Computed values

AlZnLa [Imma] / GGA-PBEsol / electron-phonon coupling constant λ: 0.603 / electrons' mean free path at 300 K: 4.591 nm
1T-platinum disulfide [P3̄m1], at 6 GPa / r2SCAN+D3(BJ) / lattice constant a: 3.544 Å / lattice constant c: 4.494 Å / density: 8.806 g/cm³ / mean distance to the nearest neighbour: 2.372 Å / shortest distance from S to its first shell of neighbours: 2.372 Å / longest distance from S to its first shell of neighbours: 2.372 Å; vs expt.: PtS2 (CdI2 type, P-3m1) at ambient pressure: a = 3.55 Å; PtS2 (P-3m1) at ambient pressure: density 7.66 g/cm³ (298 K)